Calculated properties

## ordered Mg$_{0.5}$Hg$_{0.5}$S (space group P3m1, No. 156)
PET-OMAD-S (machine-learned potential) results
lowest optical phonon at the zone centre (negative if imaginary): 41.08 cm⁻¹
mean lattice thermal conductivity at 300 K: 2.913 W/(m K)
lattice thermal conductivity across the c axis at 300 K: 3.608 W/(m K)
lattice thermal conductivity along the c axis at 300 K: 1.523 W/(m K)
mean lattice thermal conductivity at 300 K with a single isotope of each element: 2.952 W/(m K)

## CuIrMg$_{4}$ (space group I422, No. 97), under 2.5 GPa
AM05 results
volume: 17 Å³/atom

## AgLi$_{3}$Ba$_{4}$As$_{4}$ (space group Imm2, No. 44)
PET-OMat-S+D3(BJ) (machine-learned potential) results
volume: 27 Å³/atom

## ordered CdS$_{0.2}$Se$_{0.6}$Te$_{0.2}$ (space group R3m, No. 160), [11-20] axis strained uniaxially by -2.4%
PBEsol results
volume: 28 Å³/atom

## NiFe$_{5}$ (space group P4/mmm, No. 123), [001] axis strained uniaxially by -3%
HSE06 results
remark: not the ground state
magnetic moment: 2.7 μB/atom

## CdHfO3 (space group Cmcm)
LDA results
calculated smallest direct gap: 2.551 eV

## mohite (SnCu$_{2}$S$_{3}$), [001] axis strained uniaxially by -0.5%
PBEsol results
calculated band gap: 0.0 eV

## SnMoScN (space group P6$_{3}$mc, No. 186)
MS2 results
density of states within about 0.2 eV of the Fermi level: 0.325 states/eV per atom

## PbSnS2 (space group Amm2)
HSE06 results
calculated smallest direct gap: 1.333 eV

## Ti3B2 (space group P4/mbm), on the lattice of V3B2
PBEsol results
resistivity from phonons at 300 K (in the basal plane): 29.99 μΩ cm
resistivity from phonons at 300 K (along c): 31.38 μΩ cm
electron-phonon coupling constant λ: 0.608
electrons' mean free path at 300 K: 2.828 nm

## HgCu$_{2}$SiSe$_{4}$ (space group I-42m, No. 121)
PBEsol results
remark: without LO-TO splitting
highest zone-center phonon: 399 cm-1

## CdCu$_{2}$GeTe$_{4}$ (space group I-42m, No. 121)
PBEsol results
volume: 28 Å³/atom

## PtIr2Cu3 (space group P-6m2), on the lattice of PtNi2Cu3
HSE06 results
density of states within about 0.2 eV of the Fermi level: 0.567 states/eV per atom

## CuV$_{2}$Si (space group P4/mmm, No. 123)
LDA (VWN) results
density of states within about 0.2 eV of the Fermi level: 0.579 states/eV per atom

## Ga4AlInN4SbP (space group Cm)
PET-OMat-S (machine-learned potential) results
remark: doubtful: the cell and its end members may not have kept one structure
energy of mixing from Ga4Al2N4SbP and Ga4In2N4SbP in the Cm structure: 37.47 meV/atom

## ZnHf$_{2}$N (space group R-3m, No. 166), +2.4% (0001) biaxial strain, out-of-plane dimension fixed
PET-OMat-S (machine-learned potential) results
lowest optical phonon at the zone centre (negative if imaginary): 100.1 cm⁻¹

## Sc2S2Se (space group R-3m)
PET-OMat-S+D3(BJ) (machine-learned potential) results
bulk modulus: 42 GPa

## Zn$_{2}$CaPI$_{3}$ (space group Pm, No. 6)
LDA results
remark: without LO-TO splitting
highest zone-center phonon: 390 cm-1

## MoK$_{2}$F$_{5}$ (space group P4/mmm, No. 123)
TPSS results
remark: not the ground state
calculated band gap: 1.6 eV

## In$_{3}$Cu$_{3}$Pd$_{2}$ (space group P-62m, No. 189), same cell size and shape as Pd$_{2}$Au$_{3}$In$_{3}$
PET-OMat-S (machine-learned potential) results
lowest optical phonon at the zone centre (negative if imaginary): 48.23 cm⁻¹

## ordered CsAu$_{3}$Se$_{1.5}$S$_{0.5}$ (space group Cm, No. 8), same cell size and shape as Fr$_{2}$Au$_{6}$Se$_{3}$S
optPBE-vdW results
calculated band gap: 2.3 eV

## ZrSn$_{2}$S$_{4}$Se$_{2}$ (space group P3m1, No. 156)
optPBE-vdW results
calculated band gap: 0.5 eV

## VRh2Pt (space group Ama2)
r2SCAN results
resistivity at 300 K: 31 μΩ cm

## Ga$_{2}$Se$_{3}$ (space group Cc, No. 9), same cell size and shape as Ga$_{2}$S$_{3}$
PBEsol results
calculated band gap: 0.9 eV
experiment: unstrained Ga2Se3 (β, Cc): band gap = 2.04 eV (77 K, indirect, electroabsorption)